crystal; symmetry; case; functional; remark; result; observed
Pb2SeTe; P4/mmm; -; PBE; -; volume 33 Å³/atom; -
Sb2S3; -; sheet; TPSS; -; ionization energy 5.4 eV; -
L10 VIr; -; biaxial ε∥ = +1.5%, (001) plane; PET-OMat-S (machine-learned potential); without LO-TO splitting; highest zone-center phonon frequency 209 cm-1; -
CdGe2Br6; P-3m1, No. 164; -; optB88-vdW; -; hole mass (harmonic mean over directions) 1.651 m_e; -
Fe2Ni; I4/mmm, No. 139; -; LDA; -; net magnetic moment 1.9 μB/atom; -
TiV3O8; P2/m, No. 10; biaxial ε∥ = +0.5%, (001) plane; r2SCAN; -; net magnetic moment 0.2 μB/atom; -
MoVS3Te; P3m1, No. 156; -; PBE+D3(BJ); -; formation energy -0.8 eV/atom; -
ZnSe; -; -; LDA; -; theoretical band gap 1.1 eV; band gap = 2.7 eV (zincblende, 298 K)
PbMgSeTe; P3m1, No. 156; -; PET-OMat-S (machine-learned potential); -; volume 36 Å³/atom; -
ordered Sn0.25Si0.75; P-4m2, No. 115; uniaxial strain ∥ [110]: +1.5%; GW (G0W0@PBE); -; theoretical band gap 0.6 eV; -
AlFeP2S6; -; 2D slab, uniaxially strained by +1.2% along a shortest lattice vector; PBEsol; doubtful: the gap is so narrow that the bands may be crossed or inverted; theoretical band gap 0.1 eV; -
CsBe2BO3F2; R32; -; PBE; without LO-TO splitting; highest zone-center phonon frequency 1256 cm-1; -
LaMnAu2; P4/mmm, No. 123; +2% biaxial strain in (001), no Poisson relaxation; revPBE; -; "density of states within about 0.2 eV of the Fermi level 0.695 states/eV per atom; mean Fermi velocity 4.207 10⁵ m/s; spin polarisation near the Fermi level -26.89 %; largest spin moment on one atom 3.967 μB"; -
HgSiNP; P3m1, No. 156; uniaxial strain ∥ [11-20]: -0.75%; PBE; -; "energy relative to the unstrained cell 0.394 meV/atom; uniaxial stress, positive in tension -0.874 GPa"; -
ZnHgI4; P-4m2; -; LDA (VWN); -; theoretical band gap 1.3 eV; -
ordered Sn0.125Si0.875; Cm, No. 8; -; mBJ; -; theoretical smallest direct gap 0.934 eV; -